Within HSE06, a vacancy of O next to interstitial H in ZrSiO4 in I41/amd (in its lowest form at each charge) (remark: not checked against measurements) is found to have a defect relaxation volume in charge state -2 at EF = E_VBM of 3.0 Å³ and a relaxation volume of the defect with charge -2, electron chemical potential at the CBM of -5.8 Å³.
The (V(As)–H(i)) defect complex in ZB GaAs (most stable geometry for each charge state) was studied in HSE06, where its defect relaxation volume for q = 0 equals -9.1 Å³, its minimum dE_f/dε over defect orientations for biaxial tensile strain in the (001) plane, charge state 0 equals -7 meV/%, its (dE_f/dε_∥)_max over orientations, (001) biaxial strain, tension positive, q = 0 equals 156 meV/%, its strain sensitivity of the defect formation energy under [110] uniaxial tensile stress, signed minimum over orientations (q = 0) equals -23 meV/% and its maximum ∂E_form/∂ε over orientations, uniaxial tension along [110] with lateral relaxation, charge state 0 equals 137 meV/%.
Within r2SCAN, the (Sn(Rh)–V(Rh)) defect complex in Rh in Fm-3m, No. 225 (ground-state configuration along the migration path) (remark: the same calculation in PBEsol missed its lab check) is found to have a relaxation volume ΔV_rel of 0.5 Å³.
The (C(Si)–N(Si)) defect complex in diamond cubic Si in Fd-3m, No. 227 (most stable geometry for each charge state) was studied in r2SCAN, where its defect relaxation volume for q = 0 equals -35.6 Å³, its rate of change of formation energy with (001) in-plane biaxial tensile strain at charge 0 equals 272 meV/%, its strain sensitivity of the defect formation energy under [110] uniaxial tensile stress, signed minimum over orientations (q = 0) equals 34 meV/% and its maximum ∂E_form/∂ε over orientations, uniaxial tension along [110] with lateral relaxation, charge state 0 equals 222 meV/%.
Within HSE06, the (P(N)–N(i)) defect complex in hexagonal GaN (most stable geometry for each charge state) (remark: not checked against measurements) is found to have a defect relaxation volume in charge state -1 at EF = E_VBM of 22.7 Å³, a relaxation volume of the defect with charge -1, electron chemical potential at the CBM of 16.6 Å³, a strain derivative of the defect formation energy, dE_f/dε, for biaxial tension in the (001) plane, q = -1, EF at the VBM of -439 meV/%, a strain sensitivity of the defect formation energy under [100] uniaxial tensile stress, signed minimum over orientations (q = -1, Fermi level at VBM) of -167 meV/% and an upper limit over orientations of the formation energy vs. tensile strain slope, uniaxial stress along [100], charge -1, Fermi energy at the valence band edge of -117 meV/%.
Ag(i) in m-HfO2 (ground-state configuration along the migration path) was studied in r2SCAN (remark: a rival form or path lies close; not checked against measurements), where its defect relaxation volume in charge state +2 at EF = E_VBM equals 11.7 Å³ and its relaxation volume of the defect with charge +2, electron chemical potential at the CBM equals 13.5 Å³.
Interstitial F next to interstitial O in 4H-SiC in P63mc (in its lowest form at each charge) was studied in DD-r2SCAN (remark: not checked against measurements), where its defect relaxation volume in charge state +1 at EF = E_VBM equals 16.4 Å³, its relaxation volume of the defect with charge +1, electron chemical potential at the CBM equals 16.9 Å³, its strain derivative of the defect formation energy, dE_f/dε, for biaxial tension in the (001) plane, q = +1, EF at the VBM equals -453 meV/%, its strain sensitivity of the defect formation energy under [100] uniaxial tensile stress, signed minimum over orientations (q = +1, Fermi level at VBM) equals -210 meV/% and its upper limit over orientations of the formation energy vs. tensile strain slope, uniaxial stress along [100], charge +1, Fermi energy at the valence band edge equals -123 meV/%.
Fe(Ti) in alpha-Ti was studied in PBEsol (remark: this method missed its lab check), where its relaxation volume ΔV_rel equals -6.9 Å³, its dE_f/dε for biaxial strain in the (001) plane, tension positive equals 22 meV/%, its strain sensitivity of the defect formation energy under [100] uniaxial tensile stress, signed minimum over orientations equals -31 meV/% and its strain derivative of the defect formation energy for uniaxial stress along [100] (tensile strain positive), maximum over defect orientations equals 25 meV/%.
Within PBEsol, a vacancy of Pt in Pt in Fm-3m (remark: this method missed its lab check) is found to have a relaxation volume ΔV_rel of -6.6 Å³, a dE_f/dε for biaxial strain in the (111) plane, tension positive of 93 meV/% and a dE_f/dε (uniaxial stress ∥ [100], tensile ε > 0) of 21 meV/%.
Co(Nb) in Nb in Im-3m, No. 229 was studied in RPBE (remark: the same calculation in PBEsol missed its lab check), where its relaxation volume ΔV_rel equals -8.2 Å³, its dE_f/dε for biaxial strain in the (110) plane, tension positive equals 44 meV/% and its dE_f/dε (uniaxial stress ∥ [100], tensile ε > 0) equals 25 meV/%.
The (Al(Ga)–N(O)) defect complex in InGaZnO4 in P2/m, No. 10 (cation-ordered phase, lowest-total-energy configuration at each defect charge) was studied in DD-r2SCAN (remark: the pair may not be bound; not checked against measurements), where its defect relaxation volume for q = 0 equals -0.8 Å³.
Within r2SCAN, the (Nb(Al)–V(Al)) defect complex in fcc Al (ground-state configuration along the migration path) (remark: the same calculation in PBEsol missed its lab check) is found to have a relaxation volume ΔV_rel of -2.1 Å³.
Within HSE06, La(Ca) in CaF2 in Fm-3m, No. 225 (most stable geometry for each charge state) (remark: not checked against measurements) is found to have a defect relaxation volume in charge state +1 at EF = E_VBM of 10.0 Å³, a relaxation volume of the defect with charge +1, electron chemical potential at the CBM of 22.2 Å³, a strain derivative of the defect formation energy, dE_f/dε, for biaxial tension in the (001) plane, q = +1, EF at the VBM of -77 meV/% and a first derivative of the defect formation energy with respect to tensile strain, [110] uniaxial stress, q = +1, Fermi level pinned at the top of the valence band of -20 meV/%.
B(i) in NbSi2 in P6222, No. 180 was studied in r2SCAN, where its relaxation volume V_rel calculated with a supercell of 243 lattice sites equals 5.3 Å³, its nearest defect atom–Si distance equals 2.02 Å and its Q_Bader(B), defect atom equals -2.31 e.
Mg(Si) in β-Si3N4 in P63/m, No. 176 (most stable geometry for each charge state) was studied in DD-r2SCAN (remark: not checked against measurements), where its defect relaxation volume in charge state -1 at EF = E_VBM equals 9.8 Å³ and its relaxation volume of the defect with charge -1, electron chemical potential at the CBM equals 7.6 Å³.
Pd on Mo's site next to a vacancy of Mo in Mo in Im-3m (in the lowest form on its migration path) was studied in RPBE (remark: the same calculation in PBEsol missed its lab check), where its relaxation volume ΔV_rel equals -6.4 Å³.
The (C(O)–V(O)) defect complex in wurtzite BeO in P63mc, No. 186 (ground-state configuration along the migration path) was studied in PBEsol (remark: a rival form or path lies close; not checked against measurements), where its defect relaxation volume for q = 0 equals 9.3 Å³.
Within PBEsol, O(i) in Ni in Fm-3m, No. 225 (ground-state configuration along the migration path) (remark: a rival form or path lies close; the same calculation in RPBE missed its lab check) is found to have a relaxation volume ΔV_rel of 11.5 Å³.
Within DD-r2SCAN, Ge(La) in hexagonal La2O3 (most stable geometry for each charge state) (remark: not checked against measurements) is found to have a defect relaxation volume in charge state +1 at EF = E_VBM of -0.5 Å³, a relaxation volume of the defect with charge +1, electron chemical potential at the CBM of 0.0 Å³, a strain derivative of the defect formation energy, dE_f/dε, for biaxial tension in the (001) plane, q = +1, EF at the VBM of 233 meV/% and a first derivative of the defect formation energy with respect to tensile strain, [100] uniaxial stress, q = +1, Fermi level pinned at the top of the valence band of 45 meV/%.
Within r2SCAN, the (Ti(Hf)–H(i)) defect complex in HfZrO4 in Pc, No. 7 (ordered alloy, lowest-energy configuration for each charge state) (remark: not checked against measurements) is found to have a defect relaxation volume in charge state +1 at EF = E_VBM of -3.3 Å³, a relaxation volume of the defect with charge +1, electron chemical potential at the CBM of -1.2 Å³, a strain derivative of the defect formation energy, dE_f/dε, for biaxial tension in the (001) plane, q = +1, EF at the VBM of 66 meV/% and a first derivative of the defect formation energy with respect to tensile strain, [100] uniaxial stress, q = +1, Fermi level pinned at the top of the valence band of -4 meV/%.
Within r2SCAN, S(i) in RuAl in Pm-3m, No. 221 is found to have a relaxation volume V_rel calculated with a supercell of 216 lattice sites of 21.1 Å³, a nearest defect atom–Al distance of 2.10 Å and a Q_Bader(S), defect atom of -1.29 e.
Within r2SCAN (VASP), substitutional In on the Ga site at the (111) intrinsic stacking fault in GaP in F-43m, No. 216 (charge state 0) is found to have a relaxation volume far from the fault of 9.4 Å³.
Co(Ni) in B2 NiAl in Pm-3m, No. 221 was studied in RPBE (remark: not checked against measurements), where its relaxation volume ΔV_rel equals -0.9 Å³, its solute local moment equals 0.0 μ_B, its change in total magnetic moment due to the defect equals 0.0 μ_B, its dE_f/dε for biaxial strain in the (001) plane, tension positive equals 6 meV/% and its dE_f/dε (uniaxial stress ∥ [100], tensile ε > 0) equals 2 meV/%.
Within PBEsol, interstitial K in wurtzite AlN in P63mc (in the lowest form on its migration path) (remark: depends on the cell's size; a rival form or path lies close; not checked against measurements) is found to have a defect relaxation volume in charge state +1 at EF = E_VBM of 19.2 Å³ and a relaxation volume of the defect with charge +1, electron chemical potential at the CBM of 25.8 Å³.